Simulation summary

GaGeSi3As [P212121, #19], (101) slab by r²SCAN → surface energy 1.17 J/m²
YMg4Nb3 [P4/mmm] by r²SCAN → volume 21.9 Å³ per atom
K5Na2Sr2Te3 [P-3m1, #164] by r²SCAN+rVV10 → volume 51.1 Å³ per atom
Y2Sc4SiS5 [C2/m, #12] by PBEsol → volume 18.8 Å³ per atom
TiTc3 [Fm-3m, #225], spin-orbit: if heavy by isotropic Eliashberg theory in r²SCAN → superconducting temperature by isotropic Eliashberg theory in r2SCAN, with any correction for spin-orbit coupling 10.8 K
YSiS [P3m1], wavelength: 633, thickness: 10 by PBEsol → contrast of the reflectance between polarisations at 633 nm 6 points, redness a* less yellowness b* 24
La2Al2TeSe5 [Amm2] by r²SCAN, of the electrons alone, at long wavelengths → birefringence 0.022, refractive index 3.058
Li2CuVSe2S2 [Pmm2] by r²SCAN → volume 23.7 Å³ per atom
Y4RhH12 [Im-3m, #229] by r²SCAN → volume 9.8 Å³ per atom
NaSr4Al2B8O18Cl3 [P42nm] by r²SCAN, of the electrons alone, at long wavelengths → birefringence 0.021, refractive index 1.646
Cr2AlGe3 [C2, #5], (100) slab by r²SCAN → surface energy 0.91 J/m²
YbMgB24C4 [Imm2, #44], temperature: 300 by Boltzmann equation in r²SCAN → mean lattice thermal conductivity at 300 K by the Boltzmann equation in r2SCAN 30.17 W/(m K), lattice thermal conductivity in its worst direction at 300 K by the Boltzmann equation in r2SCAN 17.69 W/(m K), ratio of the best direction's lattice thermal conductivity to the worst's at 300 K by the Boltzmann equation in r2SCAN 2.13, mean width of the phonons, as a share of their frequency, at 300 K by the Boltzmann equation in r2SCAN 0.25 %, share of the lattice thermal conductivity that is tunnelling between modes at 300 K by the Boltzmann equation in r2SCAN 1.61 %
RhSn [P213, #198], (110) slab by r²SCAN → surface energy 1.13 J/m²
CdBe2Te3 [P42/mnm, #136], (100) slab by r²SCAN+rVV10 → surface energy 0.32 J/m²
Nb6SnAs [F4132, #210] by LDA → volume 16.9 Å³ per atom
Ag2NiMnO4 [P2/m, #10], temperature: 300 by Boltzmann equation in r²SCAN+U (remark: without scattering by spins) → mean lattice thermal conductivity in r2SCAN+U at 300 K 22.6 W/(m K), lattice thermal conductivity in its worst direction at 300 K by the Boltzmann equation in r2SCAN+U 16.30 W/(m K), ratio of the best direction's lattice thermal conductivity to the worst's at 300 K by the Boltzmann equation in r2SCAN+U 1.68